DFT results

HSE06 hybrid DFT gives wurtzite-structure AlN containing 8.33 at.% calcium and 8.33 at.% hafnium relative to total cations (single-domain, fully relaxed Al<sub>40</sub>Ca<sub>4</sub>Hf<sub>4</sub>N<sub>48</sub> supercell, one special quasi-random structure) (remark: not checked against measurements) an elastic constant C11 of 331 GPa, an elastic constant C12 of 139 GPa, an elastic constant C13 of 118 GPa, an elastic constant C33 of 286 GPa and an elastic constant C44 of 102 GPa.
r2SCAN meta-GGA predicts that a Si dangling bond (backed by three Si) with added F near the interface of Al2O3 on Si(001) (0.6 Å into the Si from interface 2, the lower (001) face of Si against Al2O3) (remark: one site in one model; the site was built around H, so may be tight; a lower structure may be missing; not checked against measurements) has a binding energy (positive if bound) relative to a free F atom (charge 0 before and after) of 5.90 eV, a binding energy (positive if bound) relative to a free F atom (Fermi level at the VBM of Si) of 5.90 eV, a binding energy (positive if bound) relative to a free F atom (Fermi level at mid-gap of Si) of 5.90 eV and a binding energy (positive if bound) relative to a free F atom (Fermi level at the CBM of Si) of 5.64 eV.
r2SCAN meta-GGA predicts that a Zn atom (neighbours O at 1.93, 1.94, 2.07 and 2.08 Å; H at 1.79 Å; nearest metal Zn at 2.99 Å; 1.79 Å from the defect) at interstitial H (charge 0; as H on metal; nearest metals Zn at 1.8 Å, Zn at 2.0 Å, In at 2.2 Å, Zn at 3.1 Å and Zn at 3.1 Å) in non-crystalline In-Zn oxide of metal composition In:Zn = 1:2 (remark: a learned potential made the glass; the structure isn't a minimum in HSE06; the isotropic part lacks core polarization; this form is never the stable one in HSE06) has an isotropic ⁶⁷Zn hyperfine coupling of -52.8 MHz, a principal ⁶⁷Zn hyperfine value (smallest in size) of -43.3 MHz, a principal ⁶⁷Zn hyperfine value (middle in size) of -45.8 MHz and a principal ⁶⁷Zn hyperfine value (largest in size) of -69.4 MHz.
HISS gives interstitial N (N<sub>i</sub>) in m-HfO<sub>2</sub> (μ<sub>tot</sub>(q = 0) = 1 μB, μ<sub>tot</sub>(q = -1) = 0 μB) (remark: the host also self-traps holes; such values missed their lab check) a vertical emission energy if radiative (hole capture at charge -1) of 1.48 eV and a vertical photoionization energy (hole release from charge 0) of 5.12 eV.
r2SCAN meta-GGA gives bcc-Mo(110)/N/bcc-Mo(110) with an interfacial N areal density of 3.6 nm⁻² (sequence from the lowest layer up, close-packed atomic rows parallel to each other) (remark: an idealized interface) a net Bader charge per area of the N of -5.5 e/nm².
LDA on r2SCAN geometries predicts that the I2 stacking fault on (0001) in GaN in P63mc (remark: the same calculation in r2SCAN missed its lab check) has a fault energy of 40.3 mJ/m².
HSE06 hybrid DFT predicts that interstitial C (C<sub>i</sub>) in low quartz (SiO<sub>2</sub>) (μ<sub>tot</sub>(q = -1) = 1 μB, μ<sub>tot</sub>(q = -2) = 0 μB) has a mass-weighted displacement ΔQ between the charge states (-1/-2) of 1.91 amu^½ Å and a largest displacement of an atom between the charge states (-1/-2) of 0.18 Å.
r2SCAN-D4//rev-vdW-DF2 predicts that solid Hf(C12H26N2O2)(OiPr)2 (C12H26N2O2 has SMILES CN(CCN(C)CC(C)(C)[O-])CC(C)(C)[O-]) (molecular solid, space group: P-1, formula units per primitive cell: 2, packing: hypothetical, from the Ti analog) (remark: the same calculation in rev-vdW-DF2 missed its lab check on differences between like compounds) has a static sublimation energy (no vibrations) of 108.7 kJ/mol, a sublimation enthalpy at 298 K (estimated as the static energy minus 2RT) of 103.8 kJ/mol and a D4 dispersion part of the static sublimation energy of 74.9 kJ/mol.